DFT-r2SCAN run on CaLa3Mg2 [P4/mmm] finished: d_NN(La–Mg) = 3.41 Å, d_NN(Ca–La) = 3.85 Å
DFT-r2SCAN run on MgGa7 [Fm-3m] finished: shortest Ga–Ga bond length = 2.94 Å, d_NN(Mg–Ga) = 2.94 Å
DFT-r2SCAN run on Pd5GaSe [P4/mmm] finished: d_NN(Pd–Se) = 2.57 Å, d_NN(Pd–Ga) = 2.72 Å, shortest Pd–Pd bond length = 2.72 Å
r2SCAN+rVV10 run on Ba2ZnNpS5 [Cmc2_1] finished: d_NN(Zn–S) = 2.25 Å, d_NN(Np–S) = 2.61 Å, d_NN(Ba–S) = 3.06 Å
DFT-r2SCAN run on CaPdAg2 [Cmcm] finished: d_NN(Pd–Ag) = 2.72 Å, d_NN(Ca–Pd) = 2.87 Å
DFT-r2SCAN run on Zr9Mo4S [P6_3/mmc] finished: d_NN(Zr–S) = 2.70 Å, shortest Mo–Mo bond length = 2.71 Å, d_NN(Zr–Mo) = 2.90 Å
DFT-r2SCAN run on BaCu4Ga6 [P-6m2] finished: d_NN(Cu–Ga) = 2.53 Å, shortest Cu–Cu bond length = 2.55 Å, d_NN(Ba–Ga) = 3.28 Å
DFT-r2SCAN run on Sc5Sb [P-62m] finished: shortest Sc–Sc bond length = 3.05 Å, d_NN(Sc–Sb) = 3.12 Å
r2SCAN+U run on Li2AgPuCl8 [P-1] finished: d_NN(Li–Cl) = 2.45 Å, d_NN(Ag–Cl) = 2.48 Å, d_NN(Pu–Cl) = 2.59 Å
r2SCAN+U run on NiRhRuO6 [P-31c] finished: d_NN(Ru–O) = 1.95 Å, d_NN(Rh–O) = 1.96 Å, d_NN(Ni–O) = 2.06 Å
r2SCAN+rVV10 run on Cs3Ag2PbCl9 [P-3m1] finished: d_NN(Ag–Cl) = 2.57 Å, d_NN(Pb–Cl) = 2.69 Å, d_NN(Cs–Cl) = 3.62 Å
DFT-r2SCAN run on Rb2InRhO4 [P-3m1] finished: d_NN(Rh–O) = 2.11 Å, d_NN(In–O) = 2.21 Å, d_NN(Rb–O) = 2.77 Å
DFT-r2SCAN run on IrPt4 [I4/m] finished: shortest Pt–Pt bond length = 2.75 Å, d_NN(Ir–Pt) = 2.76 Å
DFT-r2SCAN run on SrCuGa [P-62m] finished: d_NN(Cu–Ga) = 2.65 Å, d_NN(Sr–Cu) = 3.05 Å
DFT-r2SCAN run on Y3Pt2In3 [P-62m] finished: d_NN(Y–Pt) = 2.94 Å, d_NN(Pt–In) = 3.02 Å
DFT-r2SCAN run on HoRu2P2 [I4/mmm] finished: d_NN(Ru–P) = 2.34 Å, d_NN(Ho–P) = 3.08 Å